Computed values

Q: What does r²SCAN+U give for the Ir_Ni + Ni_Ir antisite pair in double perovskite Sr2NiIrO6 (P2_1/c) (charge: 0)?
A: The energy to exchange two nearby atoms is 2.84 eV.

Q: What does r2SCAN give for the Vac_N× defect in hexagonal Mg3BN3 (Wyckoff position 2c at (1/3, 2/3, 0.25), N-rich limit)?
A: The unrelaxed formation energy is 4.28 eV.

Task: estimate the r²SCAN+rVV10 result for KTl2PO4 (Pmn2_1).
Answer: layer electron affinity 1.81 eV, layer thickness between outermost nuclei 4.90 Å, layer spacing in the crystal 7.10 Å and shortest contact between layers 3.62 Å

Task: estimate the r²SCAN+rVV10 result for Ba2SiTe2S2(10-1) (P2_1/m) (terminated by Ba over Te, from the bulk band edges).
Answer: electron affinity 2.36 eV

Task: estimate the r²SCAN+U result for the (01-11) surface of Ba3Ta2VO9 (P-3m1) (ending in Ba3O3 over Ta2VO6, from the bulk band edges) (remark: The ionisation energy lies outside the usual range, so it may be wrong).
Answer: electron affinity -0.04 eV

Q: What does r²SCAN with HSE06 band edges give for the Al_Ti defect in Ca2TiO4 (Pnma) (remark: further charges may be stable)?
A: The emission width at 300 K (electron capture at charge 0) is 0.69 eV.

Task: estimate the r²SCAN+rVV10 with HSE06 band edges result for the Vac_Se defect in RbAgSe4 (P2_12_12_1) (4a (0.13, 0.68, 0.62), allowed μ_i giving the lowest defect ΔH_f) (remark: further charges may be stable).
Answer: formation energy with Fermi level at valence band top (charge 0) 0.86 eV, formation energy with Fermi level at valence band top (charge -1) 2.34 eV and formation energy with Fermi level at valence band top (charge -2) 4.01 eV

Task: estimate the r2SCAN result for C_S-Nb_W in 2H-WS2 (P6_3/mmc).
Answer: binding energy (positive if they attract) (C_S(0) + Nb_W(-1) → C_S–Nb_W(-1)) -0.24 eV and binding energy (positive if they attract) (C_S(-1) + Nb_W(-1) → C_S–Nb_W(-2)) -0.78 eV

Q: What does r2SCAN give for an isolated Cu impurity in Ba4Rh3NbO12 (R-3m) (remark: it replaces Rh; with a chemical potential of -1.62 eV for the replaced atom)?
A: The heat of solution from its element is -0.45 eV.

Q: What does HSE06 give for Si diffusing interstitially in GaSb (zinc-blende, doubly positive)?
A: The migration barrier (in all three dimensions) is 1.47 eV.

Q: What does r2SCAN give for CuPtPSe2(100) (Cmc2_1) (terminated by CuPtPSe2 over CuPtPSe2)?
A: The work function is 5.25 eV.

Task: estimate the r2SCAN result for SrY2RhO6(001) (P2_1/c) (terminated by YO over YO, from the bulk band edges).
Answer: ionization potential 3.98 eV